r2SCAN meta-GGA predicts that W₂MoC₃ [P6̄m2] has a volume of 10.4 Å3/atom.